Relaxed structures from a DFT study of these cases, among others:
- a bilayer of PtSSe (Se-Pt-S from the bottom) on PtS2 in AbC AbC stacking; sites lettered from the bottom, anions in capitals, strained to a common lattice
- a bilayer of PtSSe (Se-Pt-S from the bottom) on PtS2 in AbC BcA stacking; sites lettered from the bottom, anions in capitals, strained to a common lattice
- a bilayer of PtSSe (Se-Pt-S from the bottom) on PtS2 midway between AbC AbC and AbC BcA stacking; sites lettered from the bottom, anions in capitals, strained to a common lattice
- a bilayer of PtSSe (Se-Pt-S from the bottom) on PtS2 in AbC CaB stacking; sites lettered from the bottom, anions in capitals, strained to a common lattice
- a bilayer of PtSSe (Se-Pt-S from the bottom) on PtS2 sliding from AbC AbC to AbC BcA stacking; sites lettered from the bottom, anions in capitals, strained to a common lattice
- a bilayer of PtSSe (Se-Pt-S from the bottom) on PtS2 with its upper layer shifted 1/6 of the cell's long diagonal from AbC CaB stacking; sites lettered from the bottom, anions in capitals, strained to a common lattice
- a bilayer of PtSSe (Se-Pt-S from the bottom) on PtS2 with its upper layer shifted 5/12 of the cell's long diagonal from AbC CaB stacking; sites lettered from the bottom, anions in capitals, strained to a common lattice
- a bilayer of PtSSe (Se-Pt-S from the bottom) on PtS2 with its upper layer shifted 7/12 of the cell's long diagonal from AbC CaB stacking; sites lettered from the bottom, anions in capitals, strained to a common lattice

They can include metastable forms, forms that only their symmetry keeps from distorting, and reference structures, such as a clean host or a free molecule. Many lattices were held, and may come from another functional.

A free-standing sheet (1 Pt and 2 S atoms), relaxed in r2SCAN+rVV10:
3
Lattice="3.0872 -1.7824 0 3.0872 1.7824 0 0 0 17" pbc="T T F"
S 0 0 7.273
Pt 2.058 0 8.5
S 4.116 0 9.727

A free-standing sheet (1 Pt, 1 S and 1 Se atoms), relaxed in r2SCAN+rVV10:
3
Lattice="3.0872 -1.7824 0 3.0872 1.7824 0 0 0 17" pbc="T T F"
S 0 0 7.189
Pt 2.058 0 8.435
Se 4.116 0 9.813

A free-standing sheet (2 Pt, 3 S and 1 Se atoms), relaxed in r2SCAN+rVV10:
6
Lattice="3.0872 -1.7824 0 3.0872 1.7824 0 0 0 23" pbc="T T F"
S 0 0 7.073
Pt 2.058 0 8.3
S 4.116 0 9.528
Se 4.116 0 13.301
Pt 0 0 14.681
S 2.058 0 15.927

A free-standing sheet (2 Pt, 3 S and 1 Se atoms), relaxed in r2SCAN+rVV10 with the layers' lateral shift held:
6
Lattice="3.0872 -1.7824 0 3.0872 1.7824 0 0 0 23" pbc="T T F"
S 0.001 0 7.219
Pt 2.06 0 8.448
S 4.113 0 9.674
Se 5.148 0 13.155
Pt 1.027 0 14.533
S 3.086 0 15.781

A free-standing sheet (2 Pt, 3 S and 1 Se atoms), relaxed in r2SCAN+rVV10:
6
Lattice="3.0872 -1.7824 0 3.0872 1.7824 0 0 0 23" pbc="T T F"
S 0 0 7.499
Pt 2.058 0 8.732
S 4.116 0 9.953
Se 0 0 12.878
Pt 2.058 0 14.248
S 4.116 0 15.5

A free-standing sheet (2 Pt, 3 S and 1 Se atoms), relaxed in r2SCAN+rVV10 with the layers' lateral shift held:
6
Lattice="3.0872 -1.7824 0 3.0872 1.7824 0 0 0 23" pbc="T T F"
S -0.001 0 7.43
Pt 2.056 0 8.661
S 4.119 0 9.884
Se 0.512 0 12.946
Pt 2.575 0 14.319
S 4.631 0 15.57

A free-standing sheet (2 Pt, 3 S and 1 Se atoms), relaxed in r2SCAN+rVV10 with the layers' lateral shift held:
6
Lattice="3.0872 -1.7824 0 3.0872 1.7824 0 0 0 23" pbc="T T F"
S 0 0 7.368
Pt 2.057 0 8.598
S 4.117 0 9.823
Se 1.028 0 13.007
Pt 3.088 0 14.383
S 5.145 0 15.632

A free-standing sheet (2 Pt, 3 S and 1 Se atoms), relaxed in r2SCAN+rVV10 with the layers' lateral shift held:
6
Lattice="3.0872 -1.7824 0 3.0872 1.7824 0 0 0 23" pbc="T T F"
S 0 0 7.373
Pt 2.058 0 8.602
S 4.116 0 9.828
Se 1.543 0 13.001
Pt 3.602 0 14.378
S 5.66 0 15.627

A free-standing sheet (2 Pt, 3 S and 1 Se atoms), relaxed in r2SCAN+rVV10:
6
Lattice="3.0872 -1.7824 0 3.0872 1.7824 0 0 0 23" pbc="T T F"
S 0 0 7.394
Pt 2.058 0 8.624
S 4.116 0 9.85
Se 2.058 0 12.98
Pt 4.116 0 14.357
S 0 0 15.605

A free-standing sheet (2 Pt, 3 S and 1 Se atoms), relaxed in r2SCAN+rVV10 with the layers' lateral shift held:
6
Lattice="3.0872 -1.7824 0 3.0872 1.7824 0 0 0 23" pbc="T T F"
S 6.173 0 7.215
Pt 2.057 0 8.443
S 4.119 0 9.67
Se 3.085 0 13.159
Pt 5.146 0 14.538
S 1.03 0 15.785

A free-standing sheet (1 Pt, 1 S and 1 Se atoms), relaxed in rev-vdW-DF2:
3
Lattice="3.1045 -1.7924 0 3.1045 1.7924 0 0 0 17" pbc="T T F"
S 0 0 7.184
Pt 2.07 0 8.431
Se 4.139 0 9.818

A free-standing sheet (2 Pt, 3 S and 1 Se atoms), relaxed in rev-vdW-DF2:
6
Lattice="3.1045 -1.7924 0 3.1045 1.7924 0 0 0 23" pbc="T T F"
S 0 0 7.119
Pt 2.07 0 8.348
S 4.139 0 9.577
Se 4.139 0 13.243
Pt 0 0 14.633
S 2.07 0 15.881

A free-standing sheet (2 Pt, 3 S and 1 Se atoms), relaxed in rev-vdW-DF2 with the layers' lateral shift held:
6
Lattice="3.1045 -1.7924 0 3.1045 1.7924 0 0 0 23" pbc="T T F"
S 0.001 0 7.269
Pt 2.072 0 8.499
S 4.136 0 9.726
Se 5.177 0 13.094
Pt 1.032 0 14.482
S 3.104 0 15.731

A free-standing sheet (2 Pt, 3 S and 1 Se atoms), relaxed in rev-vdW-DF2:
6
Lattice="3.1045 -1.7924 0 3.1045 1.7924 0 0 0 23" pbc="T T F"
S 0 0 7.617
Pt 2.07 0 8.854
S 4.139 0 10.074
Se 0 0 12.75
Pt 2.07 0 14.125
S 4.139 0 15.382

A free-standing sheet (2 Pt, 3 S and 1 Se atoms), relaxed in rev-vdW-DF2 with the layers' lateral shift held:
6
Lattice="3.1045 -1.7924 0 3.1045 1.7924 0 0 0 23" pbc="T T F"
S 6.208 0 7.513
Pt 2.067 0 8.748
S 4.143 0 9.97
Se 0.513 0 12.852
Pt 2.59 0 14.232
S 4.658 0 15.486

A free-standing sheet (2 Pt, 3 S and 1 Se atoms), relaxed in rev-vdW-DF2 with the layers' lateral shift held:
6
Lattice="3.1045 -1.7924 0 3.1045 1.7924 0 0 0 23" pbc="T T F"
S 0 0 7.423
Pt 2.068 0 8.655
S 4.141 0 9.881
Se 1.032 0 12.94
Pt 3.106 0 14.325
S 5.175 0 15.576

A free-standing sheet (2 Pt, 3 S and 1 Se atoms), relaxed in rev-vdW-DF2 with the layers' lateral shift held:
6
Lattice="3.1045 -1.7924 0 3.1045 1.7924 0 0 0 23" pbc="T T F"
S 0 0 7.413
Pt 2.07 0 8.644
S 4.139 0 9.871
Se 1.552 0 12.95
Pt 3.622 0 14.337
S 5.692 0 15.587

A free-standing sheet (2 Pt, 3 S and 1 Se atoms), relaxed in rev-vdW-DF2:
6
Lattice="3.1045 -1.7924 0 3.1045 1.7924 0 0 0 23" pbc="T T F"
S 0 0 7.428
Pt 2.07 0 8.659
S 4.139 0 9.887
Se 2.07 0 12.934
Pt 4.139 0 14.322
S 0 0 15.571

A free-standing sheet (2 Pt, 3 S and 1 Se atoms), relaxed in rev-vdW-DF2 with the layers' lateral shift held:
6
Lattice="3.1045 -1.7924 0 3.1045 1.7924 0 0 0 23" pbc="T T F"
S 6.208 0 7.257
Pt 2.068 0 8.487
S 4.142 0 9.715
Se 3.102 0 13.106
Pt 5.175 0 14.494
S 1.036 0 15.743

A free-standing sheet (1 Pt, 1 S and 1 Se atoms), relaxed in optB86b-vdW:
3
Lattice="3.1021 -1.791 0 3.1021 1.791 0 0 0 17" pbc="T T F"
S 0 0 7.183
Pt 2.068 0 8.431
Se 4.136 0 9.819

A free-standing sheet (2 Pt, 3 S and 1 Se atoms), relaxed in optB86b-vdW:
6
Lattice="3.1021 -1.791 0 3.1021 1.791 0 0 0 23" pbc="T T F"
S 0 0 7.118
Pt 2.068 0 8.348
S 4.136 0 9.577
Se 4.136 0 13.243
Pt 0 0 14.633
S 2.068 0 15.882

A free-standing sheet (2 Pt, 3 S and 1 Se atoms), relaxed in optB86b-vdW with the layers' lateral shift held:
6
Lattice="3.1021 -1.791 0 3.1021 1.791 0 0 0 23" pbc="T T F"
S 0.001 0 7.266
Pt 2.071 0 8.497
S 4.133 0 9.725
Se 5.173 0 13.095
Pt 1.032 0 14.484
S 3.101 0 15.734

A free-standing sheet (2 Pt, 3 S and 1 Se atoms), relaxed in optB86b-vdW:
6
Lattice="3.1021 -1.791 0 3.1021 1.791 0 0 0 23" pbc="T T F"
S 0 0 7.605
Pt 2.068 0 8.844
S 4.136 0 10.064
Se 0 0 12.759
Pt 2.068 0 14.136
S 4.136 0 15.393

A free-standing sheet (2 Pt, 3 S and 1 Se atoms), relaxed in optB86b-vdW with the layers' lateral shift held:
6
Lattice="3.1021 -1.791 0 3.1021 1.791 0 0 0 23" pbc="T T F"
S 6.203 0 7.504
Pt 2.065 0 8.739
S 4.14 0 9.962
Se 0.513 0 12.86
Pt 2.588 0 14.241
S 4.654 0 15.496

A free-standing sheet (2 Pt, 3 S and 1 Se atoms), relaxed in optB86b-vdW with the layers' lateral shift held:
6
Lattice="3.1021 -1.791 0 3.1021 1.791 0 0 0 23" pbc="T T F"
S 0 0 7.418
Pt 2.067 0 8.651
S 4.138 0 9.878
Se 1.032 0 12.944
Pt 3.104 0 14.33
S 5.171 0 15.581

A free-standing sheet (2 Pt, 3 S and 1 Se atoms), relaxed in optB86b-vdW with the layers' lateral shift held:
6
Lattice="3.1021 -1.791 0 3.1021 1.791 0 0 0 23" pbc="T T F"
S 0 0 7.409
Pt 2.068 0 8.641
S 4.136 0 9.869
Se 1.55 0 12.952
Pt 3.62 0 14.34
S 5.687 0 15.59

A free-standing sheet (2 Pt, 3 S and 1 Se atoms), relaxed in optB86b-vdW:
6
Lattice="3.1021 -1.791 0 3.1021 1.791 0 0 0 23" pbc="T T F"
S 0 0 7.424
Pt 2.068 0 8.656
S 4.136 0 9.886
Se 2.068 0 12.936
Pt 4.136 0 14.324
S 0 0 15.575

A free-standing sheet (2 Pt, 3 S and 1 Se atoms), relaxed in optB86b-vdW with the layers' lateral shift held:
6
Lattice="3.1021 -1.791 0 3.1021 1.791 0 0 0 23" pbc="T T F"
S 6.203 0 7.254
Pt 2.066 0 8.485
S 4.139 0 9.714
Se 3.1 0 13.106
Pt 5.171 0 14.496
S 1.035 0 15.745

A free-standing sheet (1 Pt and 2 S atoms), relaxed in LDA:
3
Lattice="3.0789 -1.7776 0 3.0789 1.7776 0 0 0 17" pbc="T T F"
S 0 0 7.306
Pt 2.053 0 8.5
S 4.105 0 9.694

A free-standing sheet (2 Pt, 3 S and 1 Se atoms), relaxed in LDA:
6
Lattice="3.0789 -1.7776 0 3.0789 1.7776 0 0 0 23" pbc="T T F"
S 0 0 7.206
Pt 2.053 0 8.4
S 4.105 0 9.596
Se 4.105 0 13.225
Pt 0 0 14.582
S 2.053 0 15.794

A free-standing sheet (2 Pt, 3 S and 1 Se atoms), relaxed in LDA with the layers' lateral shift held:
6
Lattice="3.0789 -1.7776 0 3.0789 1.7776 0 0 0 23" pbc="T T F"
S 0 0 7.374
Pt 2.055 0 8.57
S 4.102 0 9.764
Se 5.134 0 13.057
Pt 1.024 0 14.413
S 3.079 0 15.626

A free-standing sheet (2 Pt, 3 S and 1 Se atoms), relaxed in LDA:
6
Lattice="3.0789 -1.7776 0 3.0789 1.7776 0 0 0 23" pbc="T T F"
S 0 0 7.843
Pt 2.053 0 9.052
S 4.105 0 10.237
Se 0 0 12.589
Pt 2.053 0 13.928
S 4.105 0 15.154

A free-standing sheet (2 Pt, 3 S and 1 Se atoms), relaxed in LDA with the layers' lateral shift held:
6
Lattice="3.0789 -1.7776 0 3.0789 1.7776 0 0 0 23" pbc="T T F"
S 6.157 0 7.698
Pt 2.048 0 8.902
S 4.111 0 10.09
Se 0.508 0 12.733
Pt 2.57 0 14.08
S 4.62 0 15.3

A free-standing sheet (2 Pt, 3 S and 1 Se atoms), relaxed in LDA with the layers' lateral shift held:
6
Lattice="3.0789 -1.7776 0 3.0789 1.7776 0 0 0 23" pbc="T T F"
S 0 0 7.556
Pt 2.051 0 8.755
S 4.107 0 9.948
Se 1.023 0 12.874
Pt 3.081 0 14.227
S 5.132 0 15.443

A free-standing sheet (2 Pt, 3 S and 1 Se atoms), relaxed in LDA with the layers' lateral shift held:
6
Lattice="3.0789 -1.7776 0 3.0789 1.7776 0 0 0 23" pbc="T T F"
S 0 0 7.531
Pt 2.052 0 8.729
S 4.105 0 9.925
Se 1.538 0 12.897
Pt 3.593 0 14.253
S 5.645 0 15.467

A free-standing sheet (2 Pt, 3 S and 1 Se atoms), relaxed in LDA:
6
Lattice="3.0789 -1.7776 0 3.0789 1.7776 0 0 0 23" pbc="T T F"
S 0 0 7.545
Pt 2.053 0 8.743
S 4.105 0 9.939
Se 2.053 0 12.883
Pt 4.105 0 14.239
S 0 0 15.454

A free-standing sheet (2 Pt, 3 S and 1 Se atoms), relaxed in LDA with the layers' lateral shift held:
6
Lattice="3.0789 -1.7776 0 3.0789 1.7776 0 0 0 23" pbc="T T F"
S 0 0 7.359
Pt 2.051 0 8.555
S 4.107 0 9.749
Se 3.078 0 13.071
Pt 5.133 0 14.428
S 1.026 0 15.641

A free-standing sheet (2 Pt, 3 S and 1 Se atoms), relaxed in r2SCAN+rVV10 with the layers' lateral shift held:
6
Lattice="3.0872 -1.7824 0 3.0872 1.7824 0 0 0 23" pbc="T T F"
S 3.087 1.781 7.301
Pt 2.057 -0.002 8.53
S 4.117 0.003 9.756
Se 1.028 0.443 13.074
Pt 3.088 0.447 14.451
S 5.145 0.447 15.699
